Formula & Symmetry & System & Theory & avg. 1NN radial relaxation around the defect (+ outward, − inward) [angstrom] & Maximum host-atom displacement [angstrom] \\
\hline
AuBaMgZn & R3m & neutral missing gold atom, periodic cell with 32 atoms & DFT-r2SCAN & 0.007 & 0.130 \\
GaMgSc & P31m & neutral missing magnesium atom, periodic cell with 27 atoms & DFT-r2SCAN & -0.066 & 0.200 \\
AgGaSc$_2$ & P4/mmm & neutral missing gallium atom, periodic cell with 32 atoms & DFT-r2SCAN & -0.042 & 0.054 \\
HfSSe$_3$Zr & P2/m & neutral missing selenium atom (site 3 of 3), periodic cell with 24 atoms & r2SCAN+D3(BJ) & 0.047 & 0.108 \\
Fe$_3$Hf$_2$Sn & P6$_3$/mmc & neutral missing hafnium atom, periodic cell with 36 atoms & DFT-r2SCAN & -0.018 & 0.239 \\
CGe$_4$Si$_4$Sn & I$\bar{4}$m2 & neutral silicon on the carbon site, periodic cell with 50 atoms & DFT-PBEsol & 0.359 & 0.365 \\
Ag$_3$CuIn$_8$ & P422 & neutral missing indium atom, periodic cell with 24 atoms & DFT-r2SCAN & -0.039 & 0.271 \\
Ni12P5 & P-1 & neutral Ni-on-P antisite (10-fold site), 34-atom cell & DFT-r2SCAN & 0.060 & 0.452 \\
Mo$_6$NbTa & P4/mmm & neutral niobium on the molybdenum site (site 3 of 3), periodic cell with 32 atoms & DFT-r2SCAN & 0.021 & 0.026 \\
Co2PtNi2Al3 & Cmmm & neutral Co vacancy, 32-atom cell & DFT-r2SCAN & -0.029 & 0.180 \\
Cu$_4$RhTa & F$\bar{4}$3m & neutral missing rhodium atom, periodic cell with 24 atoms & DFT-r2SCAN & 0.002 & 0.077 \\
TaFe & Pm-3m & neutral Fe-on-Ta antisite, 32-atom cell & DFT-r2SCAN & -0.024 & 0.048 \\
Co$_3$PdPt & R3m & neutral palladium on the platinum site, periodic cell with 35 atoms & DFT-r2SCAN & 0.002 & 0.022 \\
Al$_2$GaIn$_4$N$_7$ & Cm & neutral missing indium atom (site 4 of 4), periodic cell with 28 atoms & DFT-HSE06 & 0.159 & 0.254 \\
Sc2AsSe & P4/mmm & neutral Se-on-Sc antisite (next to 4 As and 2 Se), 32-atom cell & DFT-r2SCAN & 0.002 & 0.188 \\
Mg7In2Ga & P3m1 & neutral In vacancy (8-fold site), 40-atom cell & DFT-r2SCAN & -0.002 & 0.206 \\
Mo$_2$P$_3$ & P$\bar{6}$m2 & neutral missing molybdenum atom, periodic cell with 35 atoms & DFT-r2SCAN & -0.100 & 0.174 \\
Ba$_2$CaIn$_2$Sb$_4$ & C2/m & neutral barium on the calcium site, periodic cell with 36 atoms & DFT-r2SCAN & 0.128 & 0.373 \\
C$_8$MoSi$_7$ & I$\bar{4}$m2 & neutral carbon on the silicon site (site 2 of 2), periodic cell with 32 atoms & DFT-r2SCAN & -0.180 & 0.180 \\
MnCo3Se4 & P-43m & neutral Mn vacancy, 32-atom cell & DFT-r2SCAN & -0.086 & 0.101 \\
CuMo$_2$Ti$_3$ & P4/mmm & neutral missing molybdenum atom, periodic cell with 24 atoms & DFT-r2SCAN & 0.006 & 0.054 \\
MoNbSe$_8$Ta$_2$ & P$\bar{6}$m2 & neutral molybdenum on the tantalum site, periodic cell with 36 atoms & r2SCAN+rVV10 & -0.033 & 0.038 \\
Al$_3$Au$_2$Hf$_3$Ir & P31m & neutral iridium on the aluminum site, periodic cell with 27 atoms & DFT-r2SCAN & -0.032 & 0.217 \\
AgZn$_2$Zr & P4/mmm & neutral zirconium on the silver site, periodic cell with 32 atoms & DFT-r2SCAN & 0.069 & 0.074 \\